Calculated properties

Cs3CdCl5 (I4/mcm) was studied in SevenNet-l3i5+D3(BJ) (machine-learned potential), where its shear modulus (Hill average) equals 6.66 GPa, its Young's modulus (Hill average) equals 16.96 GPa, its elastic constant C11 equals 18.80 GPa, its elastic constant C12 equals 7.35 GPa, its elastic constant C13 equals 10.28 GPa and its elastic constant C33 equals 18.86 GPa.
Within PET-OMat-S (machine-learned potential), iron nickel titanium oxide (FeNiTi2O6) (No. 146) is found to have a shear modulus (Hill average) of 62.47 GPa, a Young's modulus (Hill average) of 166.4 GPa, an elastic constant C11 of 289.3 GPa, an elastic constant C12 of 148.1 GPa, an elastic constant C13 of 101.8 GPa and an elastic constant C33 of 226.7 GPa.